First-principles data

Q: What does r²SCAN give for an Ir_{Si} center in 4H-silicon carbide (in its lowest form at each charge) (remark: not checked against measurements)?
A: The trace of the relaxation volume tensor for q = +1, E_F at the VBM is 5.8 Å^3, the relaxation volume (charge state +1, electron reservoir at the CBM) is 6.1 Å^3, the gradient of formation energy against tensile biaxial strain, (001) plane, charge +1, p-type limit (E_F at VBM) is -184 meV/% and the dE^f/dε under [100] uniaxial tension, charge state +1, E_F = E_V is -73 meV/%.